Computed values

crystal  space group  system  experiment  theory  remark  result
zirconium tantalum niobium nitride Zr2TaNb2N5  No. 44  ε = +3% along [100], all other strain components zero  -  DFT (PBE)  -  density of states within about 0.2 eV of the Fermi energy 0.395 states/eV per atom; uniaxial stress (tension positive) 12.81 GPa
Ge2N2O  Cmc21  +1% biaxial strain in the (001) plane  -  DFT (PBEsol)  -  strain energy per atom 1.600 meV/atom; avg. in-plane stress (+ = tension) 1.960 GPa
tantalum molybdenum oxide TaMoO4  -  two-dimensional (2D) nanosheet, ε_biax = +1.5% in plane  -  DFT (r2SCAN)  -  density of states within about 0.2 eV of the Fermi energy 0.266 states/eV per atom
In4Te2SeS  No. 156  -1.5% (0001) biaxial strain  -  CHGNet 0.3.0+D3(BJ) (machine-learned potential)  doubtful: it relaxed to a cell whose proportions differ from the given one's by over 8%  average volume per atom 30.6 A^3/atom
Mg2PtPd intermetallic  No. 225  -  -  DFT (PBE)  -  average volume per atom 16.0 A^3/atom
defect chalcopyrite mercury thiogallate  No. 82  +2% strain applied along the [001] axis  -  DFT (PBEsol)  without LO-TO splitting  highest Γ-point phonon frequency 359 cm⁻¹
KLaNBr  No. 160  +1.6% (11-20) biaxial strain  -  DFT (PBEsol)  without LO-TO splitting  highest Γ-point phonon frequency 368 cm⁻¹
Pb2Hg2S3Se  No. 156  -  -  DFT (PBEsol)  -  computed band gap 0.22 eV
ordered Sn0.125Si0.875C  No. 160  +3% (0001) biaxial strain  -  GFN1-xTB (tight binding)  -  orientationally averaged effective hole mass (harmonic average) 1.167 mₑ
Ga2Al2N3Sb  No. 156  -  -  LAK  doubtful: it includes the strain energy of another functional's geometry  enthalpy of formation -0.76 eV atom⁻¹
antifluorite Li2Te  Fm-3m  +0.75% uniaxial strain along [001]  -  DFT (PBE)  without LO-TO splitting  highest Γ-point phonon frequency 296 cm⁻¹
ZrPtS4  P2/m  -1% biaxial strain in the (100) plane  -  HSE06@PBE  -  computed band gap 1.18 eV
Cd8SSe3Te4  No. 12  -  -  optB88-vdW  -  average volume per atom 26.4 A^3/atom
zinc metagermanate ilmenite  -  +2% strain applied along the [1-100] axis  ZnGeO3 (ilmenite type, high-pressure phase, R-3): a = 4.957, c = 13.86 Å  DFT (PBE)  -  unit-cell parameter c 14.07 angstrom; theoretical density 5.920 g/cm^3; average nearest-neighbor distance ⟨d_NN⟩ 1.923 angstrom; minimum first-shell distance around O 1.892 angstrom; largest O–ligand distance in the first coordination shell 2.038 angstrom; average Poisson strain -0.550 %
lanthanum scandium nitride LaSc3N4  No. 65  -  -  DFT (r2SCAN)  -  arithmetic mean of the Voigt and Reuss shear moduli 115.8 GPa; VRH Young's modulus 285.9 GPa; Poisson's ratio (Voigt–Reuss–Hill average) 0.234; longitudinal wave velocity of the polycrystalline aggregate 8.026 km/s; speed of sound (shear waves, polycrystal) 4.729 km/s
ordered Sn0.25Si0.25Ge0.5  No. 156  +1% (0001) biaxial strain  -  DFT (PBE)  -  strain perpendicular to the (0001) plane -0.315 %
lithium lanthanum titanium oxide Li2La2Ti3O10  No. 139  at a pressure of 4 GPa  -  PET-OMAD-S (machine-learned potential)  -  average volume per atom 11.0 A^3/atom
sodium lanthanum tin oxide NaLaSn2O6  No. 123  -  -  DFT (PBEsol)  -  compression modulus 159 GPa
KLaHfTiO6  No. 216  at a pressure of 9 GPa  -  r2SCAN+rVV10  -  computed direct gap E_g,dir 2.946 eV
ordered MoSe1.75Te0.25  No. 6  -  -  PBE+D3(BJ)  -  compression modulus 55 GPa
Y3CF5  No. 189  at a pressure of 2 GPa  -  DFT (r2SCAN)  doubtful  electron effective mass m* 0.53 mₑ
Cd3ZnS4  Pm  -0.5% biaxial strain in the (001) plane  -  HSE06@PBE  -  computed direct gap E_g,dir 2.189 eV
platinum  No. 229  -  -  DFT (PBEsol)  -  density of states within about 0.2 eV of the Fermi energy 0.998 states/eV per atom; ⟨v_F⟩ 6.647 10⁵ m/s
calcite-type AlBO3  R-3c  -  -  DFT (PBEsol)  -  softest optical mode frequency at q = 0 (negative if unstable) 314.1 cm⁻¹
manganese cobalt boride MnCoB4  No. 25  +2.4% biaxial (001) strain at constant perpendicular cell length  -  DFT (PBEsol)  doubtful  strain energy per atom 17.48 meV/atom
barium chromium antimonide BaCrSb2  No. 139  +0.8% strain applied along the [001] axis  -  DFT (PBEsol)  -  average volume per atom 28.8 A^3/atom
tantalum niobium germanide Ta2NbGe3  No. 164  -  -  DFT (PBEsol)  -  average volume per atom 17.6 A^3/atom
Bi  P4/nmm  at 1.5 GPa  -  optB88-vdW  -  density of states within about 0.2 eV of the Fermi energy 0.583 states/eV per atom
Fe9NiPd2 intermetallic  No. 123  -  -  MACE-MPA-0 (machine-learned potential)  -  average volume per atom 12.6 A^3/atom
FePt2Co intermetallic  No. 47  -  -  DFT (PBEsol)  -  net magnetic moment μ 1.37 Bohr magnetons per atom
ordered In1.5Ga0.5O3  No. 146  -  -  DFT (PBE)  -  length of lattice vector a 5.448 angstrom; unit-cell parameter c 14.44 angstrom; theoretical density 6.849 g/cm^3; average nearest-neighbor distance ⟨d_NN⟩ 2.074 angstrom; minimum first-shell distance around O 1.994 angstrom; largest O–ligand distance in the first coordination shell 2.311 angstrom
In2GaP2As  No. 156  -  -  WC  -  average volume per atom 25.0 A^3/atom